Calculations on the neutral P vacancy (VP) (site 3 of 4) in Al$_2$InBP$_4$ (Cm) (32-atom host supercell) with r²SCAN (remark: doubtful: the result may have an error that comes from the set-up or the analysis) yield a mean outward shift of the defect site's first shell of neighbours of 0.591 Å.
With r²SCAN, we obtain for a neutral Zr vacancy (next to 12 Zr) in YZr11 (P6/mmm) (36-atom cell) a mean outward shift of the defect site's first shell of neighbours of -0.216 Å and a largest shift of a host atom of 2.507 Å.
Calculations on a neutral In-on-Au antisite defect (InAu) in InAuNi$_2$ (P4/mmm) (32-atom host supercell) with r²SCAN yield a mean outward shift of the defect site's first shell of neighbours of 0.011 Å and a largest shift of a host atom of 0.069 Å.
Calculations on a neutral Mg-on-In antisite defect (MgIn) (site 2 of 5) in In$_{12}$La$_3$Mg (P4/mmm) (32-atom host supercell) with r²SCAN yield a mean outward shift of the defect site's first shell of neighbours of -0.030 Å and a largest shift of a host atom of 0.115 Å.
Calculations on a neutral Ca vacancy in CaPtPdGa2 (I-4m2) (25-atom cell) with r²SCAN yield a mean outward shift of the defect site's first shell of neighbours of -0.007 Å and a largest shift of a host atom of 0.095 Å.
Calculations on the neutral I vacancy (VI) in Pb$_2$AsI (R3m) (28-atom host supercell) with r²SCAN yield a mean outward shift of the defect site's first shell of neighbours of -0.067 Å and a largest shift of a host atom of 0.194 Å.
Calculations on a neutral Rh-on-Pd antisite defect (RhPd) in PdRh$_3$Y$_4$ (P4/mmm) (32-atom host supercell) with r²SCAN yield a mean outward shift of the defect site's first shell of neighbours of -0.028 Å and a largest shift of a host atom of 0.028 Å.
With r²SCAN, we obtain for the neutral O vacancy (VO) (site 1 of 2) in Fe$_3$LaBa$_2$O$_9$ (P$\bar{3}$m1) (45-atom host supercell) a mean outward shift of the defect site's first shell of neighbours of 0.095 Å and a largest shift of a host atom of 0.225 Å.
With r²SCAN, we obtain for a neutral Al-on-Ni antisite defect (AlNi) (next to 3 Al and 9 Ni) in AlNi (P$\bar{3}$m1) (54-atom host supercell) a mean outward shift of the defect site's first shell of neighbours of 0.030 Å and a largest shift of a host atom of 0.134 Å.
Calculations on a neutral V vacancy (site 4 of 4) in V15Ru (Pm-3m) (32-atom cell) with r²SCAN yield a mean outward shift of the defect site's first shell of neighbours of -0.128 Å and a largest shift of a host atom of 0.167 Å.
With r²SCAN, we obtain for a neutral C vacancy (next to 6 Hf) in Hf2Zr2C3O (R-3m) (32-atom cell) a mean outward shift of the defect site's first shell of neighbours of 0.079 Å and a largest shift of a host atom of 0.080 Å.
Calculations on the neutral Ni vacancy (VNi) (site 2 of 2) in Ni$_4$CoSi$_{10}$ (C2/m) (45-atom host supercell) with r²SCAN yield a mean outward shift of the defect site's first shell of neighbours of -0.108 Å and a largest shift of a host atom of 0.142 Å.
With r²SCAN, we obtain for a neutral Au-on-Pd antisite in PdAu2Ag5 (Pbam) (32-atom cell) a mean outward shift of the defect site's first shell of neighbours of 0.020 Å and a largest shift of a host atom of 0.027 Å.
Calculations on a neutral Na vacancy in NaAuS2O8 (P21/c) (48-atom cell) with r²SCAN yield a mean outward shift of the defect site's first shell of neighbours of 0.043 Å and a largest shift of a host atom of 0.169 Å.
Calculations on the neutral Sb vacancy (VSb) (site 2 of 3) in ordered Ga$_{0.75}$Al$_{0.25}$As$_{0.25}$Sb$_{0.75}$ (P1) (32-atom host supercell) with r²SCAN yield a mean outward shift of the defect site's first shell of neighbours of -0.324 Å and a largest shift of a host atom of 0.967 Å.
With r²SCAN, we obtain for the neutral La vacancy (VLa) (next to 12 Cu, 1 La and 3 Zn) in ZnCu$_8$La$_3$ (P3m1) (36-atom host supercell) a mean outward shift of the defect site's first shell of neighbours of -0.254 Å and a largest shift of a host atom of 0.922 Å.